Simulation summary

Calculations on Tc<sub>2</sub>Zr<sub>13</sub> in I4/m, no. 87 with r2SCAN meta-GGA yield a ratio of the second-largest to the largest principal plasma energy of 1, a solar absorption efficiency of a flat surface of 39 %, a T<sub>vis</sub> (daylight, 10 nm thick film) of 21 %, a localised surface plasmon Q factor (−ε<sub>1</sub>/ε<sub>2</sub>) for 633 nm light of 0.00, a spectral reflectance at 633 nm of 54 % and a difference in reflectivity between polarization directions at a wavelength of 633 nm of 2 points. Calculations on LiSr2Ge6 in Amm2 with r2SCAN meta-GGA yield a volume of 22.4 Å³/atom. With r2SCAN, for the best-conducting or the mean polarisation, we obtain for Sn<sub>2</sub>In<sub>8</sub>O<sub>15</sub> in C2/c, no. 15 (wavelength: 633, thickness: 10) an energy of the lowest-lying plasmon mode for the most conducting or the mean polarization of 1.68 eV and a photon energy for an interband contribution of 1 to the imaginary permittivity (light polarized along the best-conducting direction or polarization-averaged) of 4.73 eV. Calculations on TiAu3 in I4/mmm with DFT (PBEsol) yield a rigidity modulus of 46 GPa and a tensile modulus of 126 GPa. With r2SCAN meta-GGA, we obtain for LaPb<sub>4</sub>NaSe<sub>6</sub>(001) in I4<sub>1</sub>/amd, no. 141 a γ<sub>surf</sub> of 0.28 J/m^2. Calculations on Mo<sub>3</sub>O<sub>7</sub>F<sub>2</sub> in Ama2, no. 40 with r2SCAN meta-GGA yield a difference in reflectivity between polarization directions at a wavelength of 555 nm of 13 points. Calculations on TiZn<sub>2</sub>GeN<sub>4</sub> in I-4, no. 82 with HSE06 hybrid DFT yield a volume of 11.7 Å³/atom. With r2SCAN meta-GGA, we obtain for Al<sub>2</sub>Co<sub>4</sub>MnSc(211) in I4<sub>1</sub>/amd, no. 141 a γ<sub>surf</sub> of 2.32 J/m^2. Calculations on zinc-blende ZnS with the Bethe-Salpeter equation for an X-ray absorption spectrum (on r2SCAN's bands) yield a BSE absorption cross-section at the first S K-edge peak of 0.31 Mb. With Boltzmann equation in r2SCAN, we obtain for BN in P63mc (temperature: 300, grain: 20) a directionally averaged lattice thermal conductivity κ<sub>L</sub> at 300 K from the r2SCAN phonon BTE of 72.56 W/mK, a r2SCAN BTE phonon thermal conductivity κ<sub>ph</sub> in the direction of poorest heat conduction at 300 K of 41.98 W/mK, a ratio of κ<sub>L</sub> in the most conductive direction to that in the least conductive at 300 K (Boltzmann transport, r²SCAN) of 3.19, a mean ratio of phonon line width to phonon frequency at 300 K (DFT-BTE, r2SCAN) of 0.37 %, a Wigner coherence term as a fraction of the total lattice thermal conductivity at 300 K (r2SCAN, Boltzmann transport) of 0.36 % and a mean phonon thermal conductivity κ<sub>ph</sub> at 300 K and 20 nm grain size calculated with the r2SCAN functional of 11.0 W/mK. When BN (cubic, F-43m) is measured, the thermal conductivity is 760 W/(m K) (300 K). Calculations on alpha-gadolinium metaborate with r2SCAN meta-GGA yield a rigidity modulus of 45 GPa and a tensile modulus of 121 GPa. Calculations on W<sub>2</sub>Si<sub>3</sub> in I4/mmm, no. 139 with r2SCAN meta-GGA yield a net spin moment of 0.00 μ_B/atom.